Computed values

* MgCaO₂ [C2/m]: r2SCAN+rVV10 mean atomic volume 11.5 Å^3/atom
* Al₂Zn₂PN₅ [P1]: r2SCAN+rVV10 mean atomic volume 10.4 Å^3/atom
* AlZnCo₄MoHf [P4/mmm]: DFT-r2SCAN bulk modulus 180 GPa
* Ir₄InBi₃O₁₄ [R3̄m], (202̄5) surface plane: DFT-r2SCAN specific surface energy 1.40 J m-2
* Ni3Pt2Cm4Hf5Ge4As2F10 [R3m]: DFT-HSE06 elastic modulus E at the HSE06 level 119 GPa, HSE06 shear modulus G 44 GPa, HSE06 bulk modulus 130 GPa, acoustic impedance 44.9 MRayl
* V₂SiO₄ [Pmma]: r2SCAN+U modulus of rigidity (G) 99 GPa, elastic modulus (E) 254 GPa
* alpha-PbF2 [Pnma]: DFT-r2SCAN modulus of rigidity (G) 17 GPa, elastic modulus (E) 46 GPa [measured: PbF2 (fluorite, Fm-3m): shear modulus = 22.97 GPa (single crystal, 300 K, Hill average of single-crystal constants, ultrasonic pulse); PbF2 (β, Fm-3m): Young's modulus = 60.6 GPa]
* Co2Hf2NbN5 [P1]: DFT-r2SCAN maximum on-site magnetic moment 1.91 μ_B, μ_0M_s 0.00 T, E(lowest non-FM order) − E(FM) -34 meV per magnetic atom
* MnGa [I41/amd], (112) surface: DFT-r2SCAN electron work function 4.43 eV
* PtPd₆Mg₂ [P4₂/mnm]: DFT-r2SCAN modulus of rigidity (G) 54 GPa, elastic modulus (E) 146 GPa
* Sc2AlN3 [P63/mmc]: DFT-r2SCAN net magnetic moment μ 0.00 Bohr magnetons per atom
* AgAu(OH)2 [P-1]: r2SCAN+rVV10 crystal density 8.13 g/cm^3, cohesion energy 3.42 eV/atom
* Zn₂SrO₃ [Immm]: DFT-r2SCAN net magnetic moment μ 0.00 Bohr magnetons per atom
* Re2RuZn2P3 [P3m1]: r2SCAN+rVV10 mean atomic volume 14.8 Å^3/atom
* zircon-type VScO₄, (1 0 0) surface plane: DFT-r2SCAN specific surface energy 0.60 J m-2
* Pd₅Cu₄Rb₆S₁₂ [C2/m]: r2SCAN+rVV10 spin-spiral stabilization energy relative to the most stable collinear configuration 1.4 meV per magnetic atom, spin rotation per unit length along the spiral propagation direction 234 ° per nm, spin-spiral wavelength λ 15 Å, deviation from collinearity of the nearest mutually rotated spins in the spin spiral 44 degrees
* CoO [Ama2]: r2SCAN+U theoretical minimum direct band gap 1.96 eV
* OsScTm₄Te₄ [Cm]: r2SCAN+rVV10 enthalpy of formation -1.20 eV/atom
* ZnAg₂ [I4/mmm], non-spin-polarized: r2SCAN+rVV10 crystal density 9.86 g/cm^3, cohesion energy 2.70 eV/atom, DOS at EF 0.238 per eV per atom
* CoGeNS₂ [P3̄]: r2SCAN+rVV10 net magnetic moment μ 0.00 Bohr magnetons per atom
* Li3Cr4O8 [P1]: r2SCAN+U modulus of rigidity (G) 81 GPa, elastic modulus (E) 202 GPa
* SnZnSrSe₄ [Pnnm]: DFT-r2SCAN theoretical minimum direct band gap 2.00 eV
* MgAgLaSe₃ [C2/m]: r2SCAN+rVV10 mean atomic volume 23.9 Å^3/atom
* Ag2ZnPtS4 [P3m1]: r2SCAN+rVV10 enthalpy of formation -0.34 eV/atom